Calculated properties

[DFT (r2SCAN)] La6MoO12 in R-3: E_f = -3.4 eV per atom
[PET-OMat-S (machine-learned potential)] Sr4Ru2CoNiSi4 in I-42m: maximum zone-centre phonon frequency ω_max of the modelled cell = 414.4 cm-1, alloy formation enthalpy from the P-4m2 parent compounds Sr2RuCoSi2 and Sr2RuNiSi2 = -2.935 meV per atom
[r²SCAN+rVV10] ThFe2Ge2 in I4/mmm, Si_{Ge}, 1 out of 10: substitution energy = -0.5 eV
[mTASK] Ga6P2As3Sb in Pmm2, v_{P}×, supercell size: 24 atoms (remark: doubtful): net spin magnetic moment per cell = 0.111 Bohr magnetons, highest spin magnetic moment among all atomic sites = 0.018 Bohr magnetons
[DFT (PBEsol)] Sc4Ru3Fe in I4/mmm: density of states N(E) averaged over approximately E_F ± 0.2 eV = 1.150 states/eV per atom, spin polarization P close to the Fermi level = -52.49 %, G_VRH = 52.07 GPa, polycrystalline Young's modulus (Hill) = 138.4 GPa, elastic stiffness c11 = 196.9 GPa, elastic stiffness c12 = 111.0 GPa
[r²SCAN+rVV10] M-yttrium tantalate(110) surface in C2/c, thickness t = 9.5 Å: ionisation energy = 5.5 eV
[DFT (PBEsol)] LaZn2GaAl(010) surface in Imm2, thickness t = 10.5 Å: density of states N(E) averaged over approximately E_F ± 0.2 eV = 0.571 states/eV per atom
[rMS-RPBEl] RhPd5(010) surface in Cmmm, thickness t = 17.4 Å: density of states N(E) averaged over approximately E_F ± 0.2 eV = 1.917 states/eV per atom
[hybrid DFT (HSE06)] CdZn6S7 in C2, v_{S}× (site 1 of 4), 28-atom supercell, elemental reference states (remark: doubtful: it includes the strain energy of another functional's geometry): E_f = 3.3 eV
[DFT (PBEsol)] Y2Cu2O2SeS in Imma: longitudinal acoustic velocity (polycrystalline average) = 5.004 km/s, v_t (polycrystal) = 2.631 km/s, Debye temperature Θ_D from the average sound velocity = 353.3 K
[hybrid DFT (HSE06)] HgZn5Se6 in R3: calculated width of the largest electronic gap close to E_F = 1.894 eV, calculated highest occupied to lowest unoccupied eigenvalue gap = 1.894 eV
[HSE06+D3(BJ)] germanium(IV) sulfide (GeS2) in P42/nmc, I_{S}, 1 out of 16: calculated width of the largest electronic gap close to E_F = 1.870 eV, calculated highest occupied to lowest unoccupied eigenvalue gap = 0.000 eV; vs experiment: undoped GeS2 (phase not stated): band gap = 3.4 eV
[hybrid DFT (HSE06)] GaB2P3 in Cm, S_{P} (site 2 of 6), 1 out of 12: calculated width of the largest electronic gap close to E_F = 0.671 eV, calculated highest occupied to lowest unoccupied eigenvalue gap = 0.000 eV
[hybrid DFT (HSE06)] TiNbAl3Pt3 in Pmm2: bulk modulus B = 174 GPa
[B1WC] SiC2N4 in Pn-3m: calculated width of the largest electronic gap close to E_F = 5.542 eV, calculated highest occupied to lowest unoccupied eigenvalue gap = 5.542 eV
[DFT (PBEsol)] ScInW2O8 in P-3m1: E_f = -2.3 eV per atom
[DFT (r2SCAN)] ordered In0.25Al0.375Ga0.375P0.75Sb0.25 in Cm: alloy formation enthalpy from the P3m1 parent compounds InGa3P3Sb and InAl3P3Sb = 1.981 meV per atom
[optB88-vdW] CaIn2Ir4Sn4(001) surface in I-42m, thickness t = 14.5 Å: WF = 4.7 eV
[hybrid DFT (HSE06)] Na5CuO2Te in P4/mmm, I_{Te}, 1 out of 4: calculated width of the largest electronic gap close to E_F = 2.003 eV, calculated highest occupied to lowest unoccupied eigenvalue gap = 0.000 eV, net spin magnetic moment per cell = 1 Bohr magnetons, highest spin magnetic moment among all atomic sites = 0.031 Bohr magnetons
[DFT (PBEsol)] RuB2 in Pmmn, (100) surface, 18.5 Å film: density of states N(E) averaged over approximately E_F ± 0.2 eV = 0.246 states/eV per atom
[HSEsol] Cs4KH5, (11-20) film, about 9 Å thick (on the ordered crystal's own axes), with Rb for the outermost Cs: ionisation energy = 3.9 eV
[hybrid DFT (HSE06)] Ti2Cu3Al in P63/mmc, v_{Al}×, 36-atom supercell, elemental reference states (remark: doubtful: it includes the strain energy of another functional's geometry): E_f = 2.8 eV
[SCAN+rVV10] Y2GaAu in Amm2 (remark: doubtful: the cell and its end members may not have kept one structure): alloy formation enthalpy from the Cmcm parent compounds YGa and YAu = 10.90 meV per atom
[DFT (r2SCAN)] CaBiO2I in I4mm: E_f = -2.0 eV per atom
[DFT (r2SCAN)] IrPd3In4 in P4/mmm, neutral Pd-on-In antisite (next to 6 In, 4 Ir and 4 Pd), 32-atom cell: density of states N(E) averaged over approximately E_F ± 0.4 eV = 0.349 states/eV per atom
[HLE17] BeZnTe2(010) surface in Pna21, thickness t = 4.1 Å: ionisation energy = 7.1 eV
[DD-r²SCANH] RbNaCuP in P21/m, Cu_{Na}×, supercell size: 32 atoms: calculated width of the largest electronic gap close to E_F = 1.707 eV, calculated highest occupied to lowest unoccupied eigenvalue gap = 1.707 eV
[PBEsol+D3] CaGa4O7 in C2/c, Zn substituting for Ga (site 2 of 2), 1 in 8 (remark: doubtful: it includes the strain energy of another functional's geometry): substitution energy = 3.2 eV
[DFT (PBEsol)] NbPd(100) surface in C2/m, thickness t = 4.5 Å (remark: doubtful): density of states N(E) averaged over approximately E_F ± 0.2 eV = 0.833 states/eV per atom
[DFT (LDA)] MnAgZn(100) surface in P4/nmm, thickness t = 4.2 Å (remark: doubtful: it includes the strain energy of another functional's geometry): surface energy γ = 2.5 J m-2
[DFT (LDA)] ordered CdSe0.25S0.5Te0.25 in Cm: mean atomic volume = 27 Å^3/atom
[hybrid DFT (HSE06)] Ti2TaNi2Al5(100) surface in P4/mbm, thickness t = 4.3 Å (remark: doubtful: it includes the strain energy of another functional's geometry): surface energy γ = 1.8 J m-2